[CCSD(T)//ωB97X-D3(BJ)] gaseous CS, name: carbon monosulfide (remark: not checked against measurements): adiabatic electron affinity = 0.04 eV, anion vertical detachment energy = 0.14 eV
[r²SCAN+rVV10] bare Ru(0001) slab, Hf(NO3)4 adsorbed on a full inhibitor layer of (dimethylamino)trimethylsilane (bound by SiMe3(NMe2) → SiC5H14N* + ½ H2; 1.9 per nm²), less one molecule per cell,, lateral cell area: 1.57 nm² (remark: not checked against measurements): molecular adsorption energy (negative if bound) = -2.58 eV
[scalar-relativistic r²SCAN] isolated Br⁰–W⁰ atom pair, energies in the center-of-mass system, classical scattering by the repulsive branch of the lowest state identified (remark: not checked against measurements): momentum-transfer cross section (at 100 eV) = 4.91 Å², momentum-transfer cross section (at 300 eV) = 3.14 Å², momentum-transfer cross section (at 1000 eV) = 1.76 Å², momentum-transfer cross section (at 3000 eV) = 0.982 Å²
[B2GP-PLYP-D3(BJ)//ωB97X-D3(BJ)] the gas-phase dissociative ionization e⁻ + GeClBr2 → GeClBr⁺ + Br + 2 e⁻ (remark: not checked against measurements): thermochemical threshold energy at 0 K = 11.26 eV
[HSE06 at r²SCAN's lattice] 4H-carborundum, B(Si), 4H polytype, charge -1, C3v symmetry, local vibrational mode: the 3rd highest of 3, mostly of atoms other than the defect's B, in a phonon gap (remark: its lab check passed, but had no case like this): harmonic wavenumber = 683 cm-1
[r2SCAN] wurtzite ZnO [P63mc], Be on Zn's site, neutral: displacement of Be from the lattice site = 0.02 Å
[r²SCAN+rVV10 with PBEsol's Born charges and ε∞] perovskite-phase SrTiO3 with 2 interstitial hydrogen and 1 strontium vacancy for every 8 formula units, most favorable arrangement found, cell and ions relaxed, space group Pm, pseudo-cubic axes with a ≤ b ≤ c, monodomain fixed-strain response at 0 K (remark: this method missed its lab check; the cell is polar, so this may be a frozen ferroelectric's response; omits the quantum motion that keeps real SrTiO3 non-polar): mean static permittivity = 109, static permittivity along a = 107, static permittivity along b = 182, static permittivity along c = 37.4
[r²SCAN+rVV10] monoclinic (P21/c) Hf0.5Zr0.5O2 with Sc on 6.25% of the cation sites and compensating vacancies on 1.56% of the O sites, clamped to the polar phase's (001) plane at +3% biaxial strain, in its own lowest orientation, one quasi-random Hf15Zr15Sc2O63 cell (remark: not checked against measurements): mean static permittivity (at fixed strain) = 18.6, static permittivity normal to the film (at fixed strain, with its long axis in the film's plane and its twofold axis in the film's plane) = 20.3, mean optical permittivity = 4.67, lowest principal static permittivity (at fixed strain) = 16.1, middle principal static permittivity (at fixed strain) = 19.5, highest principal static permittivity (at fixed strain) = 20.4
[rev-vdW-DF2] elementary step Al(C2H5)Cl* + * → AlCl* + C2H5* on Al-terminated RuAl(100): Al-C distance in the transition state (breaking bond) = 3.93 Å, magnitude of the transition state's imaginary frequency (rigid slab) = 37 cm-1, net Bader charge on the adsorbate in the transition state = -1.28 e, zero-point correction to the forward barrier = -0.05 eV
[ωB97M-V//ωB97X-D3(BJ)] vapor-phase elimination of atomic Br from HfOBr2 to give HfOBr (remark: not checked against measurements): bond dissociation energy at 0 K = 4.33 eV
[RPBE] O at the Σ5 (310)[001] symmetric tilt grain boundary in fcc Al, one solute atom per 1.01 nm² (remark: only its sign in r2SCAN was checked against measurements): Rice-Wang change in the work of separation per solute atom (negative if embrittling) (solute at its most stable site on either fracture surface) = -0.44 eV
[r²SCAN+rVV10] dried amorphous SiO2, with strained, exposed Si and 1.4 free OH per nm², C atom (bonded to 3 H and O; one of 3 alike) of intact adsorbed Si(nPr)(OMe)3, coverage 0.69 per nm² (remark: one small patch, and a learned potential made the glass; the surface is metastable, as it has a lower form): bond length C-H = 1.09 Å, bond length C-O = 1.44 Å, height above the adsorbate-free surface's top heavy atom = 0.9 Å